DFT results

Calculations on Ti on Si's site next to a vacancy of C in 4H-SiC (P63mc) (4H polytype, charge -1, spin 1/2, on the hexagonal site of C and the quasi-cubic site of Si, about Cs symmetry, nucleus: Si with 3 C at 1.90 to 1.91 Å and 1 Ti at 2.63 Å, 2.63 Å from the atom with the most spin) with HSE06 hybrid DFT yield a spin-up minus spin-down electron count in the atom's Voronoi cell of 0.014 electrons, a s-orbital spin population in the atom's PAW sphere of -0.004 electrons, a local p-channel spin population (PAW-sphere projection) of -0.008 electrons and a d-orbital spin population in the atom's PAW sphere of 0.006 electrons.
With PBEsol on HSE06 geometries, we obtain for interstitial N in monoclinic HfO2 (P21/c) (charge 0, spin 1/2, about C1 symmetry, nucleus: Hf with 7 O at 2.07 to 2.30 Å and 1 N at 2.21 Å, 2.21 Å from the atom with the most spin) a spin-up minus spin-down electron count in the atom's Voronoi cell of -0.005 electrons.